Calculated properties

* hydroxylated α-Al₂O₃(0001) termination with 15.3 μ-OH/nm², C atom (in C4H10Al; bonded to 2 H, C and Al; one of 2 alike) of the adsorbed product of the step O-H* + AlEt3 → O-AlEt2* + C2H6, adsorption density 0.73 nm⁻²: PBEsol ΔSCF on r²SCAN+rVV10 geometries (remark: not checked against measurements; the product may have lower forms) C 1s binding energy shift relative to C bonded to 2 H, C and Al in gas-phase triethylaluminum -1.74 eV
* amorphous SiO2 with 4.1 OH per nm², C atom (in a molecule with no bond to the surface; bonded to 2 H and 2 C) of intact adsorbed Si(nPr)Cl3, coverage 0.69 per nm²: r²SCAN ΔSCF on r²SCAN+rVV10 geometries (remark: not checked against measurements; one small patch, and a learned potential made the glass; the surface is metastable, as it has a lower form) core-level C 1s binding-energy shift (relative to C bonded to 2 H and 2 C in gaseous Si(nPr)Cl3) -0.83 eV, initial-state part of the C 1s shift (relative to C bonded to 2 H and 2 C in gaseous Si(nPr)Cl3) -0.04 eV, final-state (screening) part of the C 1s shift (relative to C bonded to 2 H and 2 C in gaseous Si(nPr)Cl3) -0.79 eV
* amorphous HfO2 with 6.7 OH per nm², C atom (bonded to 3 H and In; one of 3 alike) of intact adsorbed InMe3, coverage 0.84 per nm²: PBEsol ΔSCF on r²SCAN+rVV10 geometries (remark: not checked against measurements; one small patch, and a learned potential made the glass) C 1s core-level shift relative to C bonded to 3 H and In in gas-phase InMe3 -2.12 eV
* Mo(110)-(2×1) with 0.5 ML of O in threefold hollow sites, C atom (in C6H6Mo; bonded to H, 2 C and Mo; one of 6 alike) of reacted Mo(C6H6)2 (split into C6H6Mo (on Mo and O) and C6H6 (with no bond to the surface)), adsorption density 0.89 nm⁻²: PBEsol ΔSCF on r²SCAN+rVV10 geometries (remark: not checked against measurements; other products may be lower) core-level C 1s binding-energy shift (relative to C bonded to H, 2 C and Mo in gaseous Mo(C6H6)2, after adding the adsorbate-free surface's work function) -0.22 eV
* clean NiSi(010) surface (indexed in Pnma with b as the shortest axis), C atom (bonded to 3 H and O) of intact adsorbed MeOH, adsorption density 0.89 nm⁻²: PBEsol ΔSCF on r²SCAN+rVV10 geometries (remark: not checked against measurements; the thin slab distorts; the surface is metastable, as it has a lower form) core-level C 1s binding-energy shift (relative to C bonded to 3 H and O in gaseous MeOH, after adding the adsorbate-free surface's work function) -0.88 eV
* bare monoclinic ZrO2(-111), C atom (in CHO2; bonded to H and 2 O) of reacted HCOOH (split into CHO2 (on Zr) and H (on O)), coverage 0.75 per nm²: PBEsol ΔSCF on r²SCAN+rVV10 geometries (remark: not checked against measurements; other products may be lower; less sure, as electrons probably drifted into a level that the hole pulls down) C 1s binding energy shift vs. gaseous HCOOH (reference C bonded to H and 2 O) -1.86 eV
* diamond cubic Si (Fd-3m), C on Si's site next to a vacancy of Si, charge -2, atom: C with 3 Si at 1.86 to 1.87 Å, part of the defect: HSE06 ΔSCF on r²SCAN geometries (remark: such values missed their lab check; the ground state's spin is unsure; one k-point can split like atoms by about 0.3 eV) C 1s core-level binding energy shift relative to substitutional C on the Si site in charge state 0 -2.50 eV
* 4H-SiC (P6₃mc), carbon self-interstitial neighboring a hydrogen interstitial (Cᵢ–Hᵢ), 4H polytype, charge -1, on the C site with 4 Si at 1.88 to 1.90 Å, atom: C with 1 C at 1.47 Å and 3 Si at 1.76 to 1.94 Å, bonded to the defect's own C: PBEsol ΔSCF on r²SCAN geometries (remark: such values missed their lab check) C 1s BE shift referenced to the same crystallographic site in the pristine host -1.33 eV, C 1s BE shift referenced to the mean over C sites in the pristine host -1.36 eV
* (2×2)-O/Ru(0001) (0.25 ML, hcp hollow), C atom (in C10H9Ru; bonded to H, 2 C and Ru; one of 8 alike) of the adsorbed product of the step RuCp2 → C10H9Ru* + H* (RuCp2 dissociates at a C-H bond of a ring), adsorption density 0.99 nm⁻²: PBEsol ΔSCF on r²SCAN+rVV10 geometries (remark: not checked against measurements; the product may have lower forms; the hole is probably overscreened in this small cell; a charge-transfer final state, so the main line may lie higher) binding-energy shift ΔE_B of the C 1s level from that of C bound to H, 2 C and Ru in gaseous Cp2Ru after addition of the adsorbate-free surface's work function φ -0.09 eV
* H-terminated Si₀.₅Ge₀.₅(100)-(2×1) (one H per dimer atom), C atom (in C4H12HfO4; bonded to 3 H and O; C-O 1.40 Å; one of 3 alike) of reacted Hf(OMe)4 (inserted into a surface Ge-Si bond), adsorption density 0.82 nm⁻²: r²SCAN ΔSCF on r²SCAN+rVV10 geometries (remark: not checked against measurements; one random arrangement of the alloy; other products may be lower) C 1s ΔBE vs. C bonded to 3 H and O in Hf(OMe)4 gas -0.78 eV, initial-state part of the C 1s shift (relative to C bonded to 3 H and O in gaseous Hf(OMe)4) 0.67 eV, final-state (screening) part of the C 1s shift (relative to C bonded to 3 H and O in gaseous Hf(OMe)4) -1.45 eV
* bare W(110) surface, C atom (in C6H15O3Si; bonded to 3 H and C; one of 3 alike) of reacted Si(OEt)4 (split into C6H15O3Si (on W) and C2H5O (on W)), adsorption density 0.88 nm⁻²: r²SCAN ΔSCF on r²SCAN+rVV10 geometries (remark: not checked against measurements; other products may be lower) core-level C 1s binding-energy shift (relative to C bonded to 3 H and C in gaseous Si(OEt)4, after adding the adsorbate-free surface's work function) -0.60 eV, initial-state part of the C 1s shift (relative to C bonded to 3 H and C in gaseous Si(OEt)4, after adding the adsorbate-free surface's work function) 1.44 eV, final-state (screening) part of the C 1s shift (relative to C bonded to 3 H and C in gaseous Si(OEt)4, after adding the adsorbate-free surface's work function) -2.04 eV
* bare Cu(111) surface, C atom (in C4H13AlN; bonded to 3 H and N; one of 2 alike) of reacted AlH3(NEtMe2) (split into C4H13AlN (on Cu) and H (on Cu)), adsorption density 1.14 nm⁻²: RPBE ΔSCF on r²SCAN+rVV10 geometries (remark: not checked against measurements; other products may be lower; the hole is probably overscreened in this small cell) core-level C 1s binding-energy shift (relative to C bonded to 3 H and N in gaseous AlH3(NEtMe2), after adding the adsorbate-free surface's work function) -0.64 eV
* bare Ir(111) surface, C atom (in C8H13Pt; bonded to 3 H and C) of the adsorbed product of the step Pt(MeCp)Me3 → Pt(MeCp)Me2* + Me*, adsorption density 0.98 nm⁻²: PBEsol ΔSCF on r²SCAN+rVV10 geometries (remark: not checked against measurements; the product may have lower forms) core-level C 1s binding-energy shift (relative to C bonded to 3 H and C in gaseous Pt(MeCp)Me3, after adding the adsorbate-free surface's work function) -0.82 eV